First-principles data

crystal & space group & functional & remark & electronic density of states near the Fermi level (within about 0.4 eV) [states/eV per atom] \\
\hline
W3GeSi5 & Fmm2 & GGA-PBE & - & 0.145 \\
ZrNi4Zn & F-43m & GGA-PBEsol & - & 0.681 \\
Hf2SSe2Te & P3m1 & DFT-LDA & doubtful & 0.166 \\
MgSc2Ga2 & P4/mbm & GGA-PBEsol & - & 0.701 \\